Calculated properties

V_O + 2 H near the amorphous SiO2/amorphous InGaZnO4 interface, model 2, z = 1.8 Å into amorphous SiO2, with z = 0 at interface 2; hybrid DFT (HSE06) (remark: one site in one model; this method missed its lab check); isotropic H-1 hyperfine coupling constant of the atom with the largest spin density, charge state +1: 556.9 MHz
Co(CH2CHCH2)(CO)3* on Co(0001); rev-vdW-DF2; nearest-neighbour distance from adsorbate Co to surface Co: 2.40 angstrom; shortest C–Co bond length between adsorbate and surface: 1.91 angstrom; shortest H–Co bond length between adsorbate and surface: 1.84 angstrom; shortest O–Co bond length between adsorbate and surface: 2.15 angstrom; maximum Co–C bond distance in the adsorbate: 2.30 angstrom; longest C-C bond length in the adsorbate: 1.47 angstrom
TaSi2 (P6222), dissolved Mn, rich limits set by the pure elements or spontaneous vacancies, ignoring other compounds; PBEsol on r2SCAN geometries (remark: not checked against measurements); equilibrium interstitial diffusion activation energy Q in the Ta-rich limit, measured from its lowest-energy site: 3.72 eV; equilibrium interstitial diffusion activation energy Q in the Si-rich limit, measured from its lowest-energy site: 4.74 eV
H transfer from adsorbed CH3OH to the Ni/Si-terminated NiSi(010) surface (unit cell with b < a < c) to give CH3O* and H*; rev-vdW-DF2; d(O–H) at the transition state for the bond being cleaved: 1.26 angstrom; ν_imag of the transition state (magnitude, slab frozen): 1163 cm^-1; net Bader charge of the adsorbate at the transition state: -0.50 e; zero-point energy contribution to the forward activation barrier: -0.16 eV
In2O3 in the Ia-3 structure with 1.56% substitution of In by Sn (4.8×10²⁰ cm⁻³), neutral dopant in a periodic supercell, site coordinated by 6 O, undoped r2SCAN lattice parameters, site symmetry -3, without SOC; DFT (r2SCAN) (remark: not checked against measurements; another form is close in energy, and other methods may prefer it); number of free electrons donated by each dopant atom: 1
the product complex of the gas-phase protolysis Mo(CH2CHCH2)Cp(CO)2 + N2H4 → Mo(CH2CHCH2)(NH2NH)(CO)2 + CpH, singlet; r2SCAN-D4//ωB97X-D3(BJ) (remark: not checked against measurements); relative enthalpy at 298 K (vs. separated reactants): 75.8 kJ mol⁻¹
densified amorphous SiO2, one Kr atom, at one cell's bottleneck, in a ring of 9 Si and 9 O atoms, centred 1.43 Å from the nearest atom of the undisturbed glass, closest contact Kr to O 2.59 Å, at the transition state; r2SCAN+rVV10 (remark: the glass is a bond-switching model); highest harmonic frequency of the guest (host atoms fixed): 240 cm^-1; 2nd highest harmonic frequency of the guest (host atoms fixed): 130 cm^-1
TiBr4(ads) + AlCl3(ads) → AlBrCl3(ads) + TiBr3(ads) on Al-terminated γ-TiAl(110); optB88-vdW//rev-vdW-DF2 (remark: the same calculation in rev-vdW-DF2 missed its lab check; close to its periodic image, so may depend on the cell's size; further bonds break past the saddle); activation barrier from reactants adsorbed at infinite separation: 0.89 eV
gaseous ZrCl3(NH3), name: amminetrichlorozirconium; ωB97M-V//ωB97X-D3(BJ) (remark: not checked against measurements); adiabatic IP: 6.27 eV
amorphous InGaZnO4 with a low mass density of 5.24 g cm⁻³, O atom (neighbours Ga at 1.94 Å (which has 5 O), In at 2.16 Å (6 O), In at 2.20 Å (4 O), In at 2.21 Å (5 O); 3.19 Å from the defect) at an O vacancy holding one H (charge 0; as H on metal; the missing O was bonded to 1 In, 1 Ga and 1 Zn; nearest metals Ga at 1.9 Å, Zn at 2.3 Å, In at 2.3 Å, Zn at 2.7 Å and In at 3.2 Å); LAK on r2SCAN geometries (remark: not checked against measurements; a learned potential made the glass; it may ionize in a larger cell; this form is never the stable one in HSE06); Fermi contact coupling A_iso of ¹⁷O: -86.0 MHz; ¹⁷O hyperfine coupling Axx (smallest-magnitude principal value): -76.0 MHz; intermediate-magnitude ¹⁷O A-tensor principal component: -77.0 MHz; ¹⁷O HFC tensor principal value of greatest magnitude: -104 MHz
the gas-phase dissociative electron attachment e⁻ + Mo(NMe2) → Mo⁻ + NMe2; ωB97M-V//ωB97X-D3(BJ) (remark: not checked against measurements); minimum energy thermochemically required for the reaction at 0 K: 1.56 eV
gas-phase reaction e + TiCl3I → TiCl2I + Cl⁺ + 2e; r2SCAN-D4//ωB97X-D3(BJ) (remark: not checked against measurements); minimum energy thermochemically required for the reaction at 0 K: 17.19 eV